Simulation summary

When HfSiGe₂ in P4̄m2 is calculated with PET-OMat-S (machine-learned potential), the min. optical phonon freq. at Γ (imag. as negative) is 52.60 1/cm.

When SnMoS₄ in P6̄m2 (+1.5% biaxial strain in the (0001) plane) is calculated with PBE+D3(BJ), the min. optical phonon freq. at Γ (imag. as negative) is 16.13 1/cm.

We ran PET-MAD-S 1.6 (machine-learned potential) on a two-dimensional crystal of TaPtS₄ and found that its min. optical phonon freq. at Γ (imag. as negative) is -119.2 1/cm.

When YScInN₃ in P3m1 is calculated with PET-MAD-S 1.6 (machine-learned potential), the min. optical phonon freq. at Γ (imag. as negative) is 112.3 1/cm.